crystal & space group & method & electron band mass [m_0] \\
\hline
F8 Rb2 Ti1 & C2/m, no. 12 & r²SCAN & 44.00 \\
Ag1 N1 Sr2 & R3m, no. 160 & r2SCAN+rVV10 & 0.22 \\
LiOsCl6 & C2/m & r2SCAN+rVV10 & 3.60 \\
Cs1 Na1 O3 Ti1 & Cmcm, no. 63 & r²SCAN & 2.10 \\
Ba2CeAg2S5 & C2/m & r2SCAN+rVV10 & 17.00 \\
Ag1 Cu1 O8 Pu2 & P$\bar{1}$, no. 2 & r²SCAN & 4.90 \\
Ca1 Ce2 N5 P1 & I4/mcm, no. 140 & r²SCAN & 9.70 \\
Ag1 Br6 Np1 Tl1 & P$\bar{3}$1c, no. 163 & r2SCAN+rVV10 & 18.00 \\